{"formula": "TiO2(110) (rutile, fluorinated, 5.2 terminal F nm⁻² + 5.2 bridging F nm⁻²)", "case": "surface F atom (bonded to Ti; level with the surface's top heavy atom; one of 6 alike)", "xc": "PBEsol ΔSCF on r2SCAN+rVV10 geometries", "remark": "its lab check passed, but had no case like this; one of several forms of this termination; the surface is metastable, as it has a lower form", "F 1s binding energy (referenced to the vacuum level, calibrated to one measured line) [eV]": 690.65}
{"formula": "bare Rh(111)", "case": "F atom (bonded to N; one of 3 alike) of intact adsorbed NF3, coverage 1.01 per nm²", "xc": "PBEsol ΔSCF on r2SCAN+rVV10 geometries", "remark": "its lab check passed, but had no case like this; at best metastable, as a reacted form is lower", "fluorine 1s electron binding energy below the Fermi level after calibration against a single experimental peak [eV]": 685.48}
{"formula": "hydroxylated α-Al2O3(0001), with 15.3 bridging OH per nm²", "case": "F atom (bonded to C; accepting an H bond from O; one of 2 alike) of intact adsorbed CF2, coverage 0.73 per nm²", "xc": "HSE06 ΔSCF on r2SCAN+rVV10 geometries", "remark": "its lab check passed, but had no case like this", "F 1s core-level binding energy (CLBE, from the surface's pre-adsorption vacuum level, aligned to one measured peak) [eV]": 690.54}
{"formula": "O-covered Mo(110) (0.50 ML, threefold sites, 2×1)", "case": "F atom (bonded to 2 Mo of the surface; F-surface Mo 2.08 to 2.20 Å) of reacted NF3 (split into N (on Mo) and 3 × F (on Mo)), coverage 0.89 × 10¹⁴ cm⁻²", "xc": "PBEsol ΔSCF on r2SCAN+rVV10 geometries", "remark": "its lab check passed, but had no case like this; other products may be lower", "fluorine 1s electron binding energy below the Fermi level after calibration against a single experimental peak [eV]": 683.59}
{"formula": "dried a-SiO2 slab with a free OH coverage of 1.4 nm⁻² and strained Si exposed at the surface", "case": "F atom (in C2F3O2; bonded to C; one of 3 alike) of reacted CF3COOH (split into C2F3O2 (on Si) and H (on O)), coverage 0.69 × 10¹⁴ cm⁻²", "xc": "PBEsol ΔSCF on r2SCAN+rVV10 geometries", "remark": "its lab check passed, but had no case like this; one small patch, and a learned potential made the glass; the surface is metastable, as it has a lower form; other products may be lower", "F 1s core-level binding energy (CLBE, from the surface's pre-adsorption vacuum level, aligned to one measured peak) [eV]": 694.10}
{"formula": "clean AlN(10-10)", "case": "F atom (bonded to Al of the surface) of reacted HF (split into F (on Al) and H (on N)), coverage 1.08 × 10¹⁴ cm⁻²", "xc": "r2SCAN ΔSCF on r2SCAN+rVV10 geometries", "remark": "its lab check passed, but had no case like this; other products may be lower", "F 1s core-level binding energy (CLBE, from the surface's pre-adsorption vacuum level, aligned to one measured peak) [eV]": 689.25}
{"formula": "clean NiAl(110)", "case": "F atom (bonded to 2 Al of the surface) of reacted ClF3 (split into Cl (on Al and Ni) and 3 × F (on Al)), coverage 1.08 × 10¹⁴ cm⁻²", "xc": "r2SCAN ΔSCF on r2SCAN+rVV10 geometries", "remark": "its lab check passed, but had no case like this; other products may be lower", "fluorine 1s electron binding energy below the Fermi level after calibration against a single experimental peak [eV]": 685.33}
{"formula": "(111) surface of TiN with a full oxygen overlayer where the next nitrogen layer would lie and hydrogen on every third oxygen atom", "case": "F atom (bonded to Ti of the surface; one of 2 alike) of reacted SF6 (split into F4S (with no bond to the surface) and 2 × F (on Ti)), coverage 1.08 × 10¹⁴ cm⁻²", "xc": "PBEsol ΔSCF on r2SCAN+rVV10 geometries", "remark": "its lab check passed, but had no case like this; an idealized termination; other products may be lower", "fluorine 1s electron binding energy below the Fermi level after calibration against a single experimental peak [eV]": 684.68}
{"formula": "clean W(110)", "case": "F atom (bonded to 2 W of the surface) of reacted SF6 (split into FS (on W) and 5 × F (on W)), coverage 0.88 × 10¹⁴ cm⁻²", "xc": "RPBE ΔSCF on r2SCAN+rVV10 geometries", "remark": "its lab check passed, but had no case like this; other products may be lower", "fluorine 1s electron binding energy below the Fermi level after calibration against a single experimental peak [eV]": 684.45}
{"formula": "clean MgO(100)", "case": "F atom (bonded to Mg of the surface) of reacted CF2 (split into CO (with O from the slab, on Mg) and 2 × F (on Mg)), coverage 0.71 × 10¹⁴ cm⁻²", "xc": "r2SCAN ΔSCF on r2SCAN+rVV10 geometries", "remark": "its lab check passed, but had no case like this; other products may be lower", "F 1s core-level binding energy (CLBE, from the surface's pre-adsorption vacuum level, aligned to one measured peak) [eV]": 686.89}
{"formula": "clean m-HfO2(-111)", "case": "F atom (bonded to W; one of 4 alike) of intact adsorbed WF6, coverage 0.76 × 10¹⁴ cm⁻²", "xc": "PBEsol ΔSCF on r2SCAN+rVV10 geometries", "remark": "its lab check passed, but had no case like this; at best metastable, as a reacted form is lower", "F 1s core-level binding energy (CLBE, from the surface's pre-adsorption vacuum level, aligned to one measured peak) [eV]": 690.35}
{"formula": "Cl–Si(100)(2×1) with one Si–Cl bond per dimer atom", "case": "F atom (bonded to Si of the surface; F-surface Si 1.60 Å) of reacted F2 (split into 2 × F (on Si)), coverage 0.85 × 10¹⁴ cm⁻²", "xc": "r2SCAN ΔSCF on r2SCAN+rVV10 geometries", "remark": "other products may be lower", "F 1s core-level binding energy (CLBE, from the surface's pre-adsorption vacuum level, aligned to one measured peak) [eV]": 691.08}